{"formula": "Ba3Zn3(TeO6)(PO4)2", "sg": "P321", "xc": "r2SCAN meta-GGA", "rms displacement of Ba along c at 298 K [Å]": 0.096, "rms thermal displacement of Ba atoms normal to the c axis at 298 K [Å]": 0.092, "rms displacement of Zn along c at 298 K [Å]": 0.081, "rms thermal displacement of Zn atoms normal to the c axis at 298 K [Å]": 0.097, "rms displacement of P along c at 298 K [Å]": 0.077, "rms thermal displacement of P atoms normal to the c axis at 298 K [Å]": 0.078}
{"formula": "Li2CoSiO4", "sg": "Pna21", "xc": "r2SCAN+U", "RMS atomic displacement (Li, a axis, 298 K) [Å]": 0.103, "root mean square displacement (RMSD) of Li along the crystallographic b axis at 298 K [Å]": 0.102, "rms displacement of Li along c at 298 K [Å]": 0.105, "RMS atomic displacement (Co, a axis, 298 K) [Å]": 0.076, "root mean square displacement (RMSD) of Co along the crystallographic b axis at 298 K [Å]": 0.080, "rms displacement of Co along c at 298 K [Å]": 0.085}
{"formula": "Li4Zn(NH2)6", "sg": "C2221", "xc": "r2SCAN meta-GGA", "RMS atomic displacement (N, a axis, 298 K) [Å]": 0.134, "root mean square displacement (RMSD) of N along the crystallographic b axis at 298 K [Å]": 0.122, "rms displacement of N along c at 298 K [Å]": 0.132, "RMS atomic displacement (H, a axis, 298 K) [Å]": 0.212, "root mean square displacement (RMSD) of H along the crystallographic b axis at 298 K [Å]": 0.213, "rms displacement of H along c at 298 K [Å]": 0.211}
{"formula": "BaSb2Sr2", "sg": "P-3m1", "xc": "r2SCAN+rVV10", "rms displacement of Ba along c at 298 K [Å]": 0.126, "rms thermal displacement of Ba atoms normal to the c axis at 298 K [Å]": 0.133, "rms displacement of Sr along c at 298 K [Å]": 0.154, "rms thermal displacement of Sr atoms normal to the c axis at 298 K [Å]": 0.119, "rms displacement of Sb along c at 298 K [Å]": 0.140, "rms thermal displacement of Sb atoms normal to the c axis at 298 K [Å]": 0.116}